Calculated properties

compound, space group, system, method, remark, ²⁷Al isotropic hyperfine coupling constant [MHz], axial part b of the aluminum-27 hyperfine interaction (A∥ = A_iso + 2b) [MHz]
α-Al2O3, R-3c, "Ta on Al's site, charge +1, spin 1/2, about C1 symmetry, nucleus: Al with 6 O at 1.84 to 1.99 Å, 3.54 Å from the atom with the most spin", DD-PBE0 on HSE06 geometries, the isotropic part lacks core polarization, 22.4, 1.61
w-AlN, -, "boron–hydrogen defect pair (B_Al–H_i), charge 0, spin 1/2, about Cs symmetry, nucleus: Al with 4 N at 1.89 to 1.96 Å, 3.28 Å from the atom with the most spin", PBEsol on HSE06 geometries, this charge is never the stable one; the isotropic part lacks core polarization, 77.4, 3.14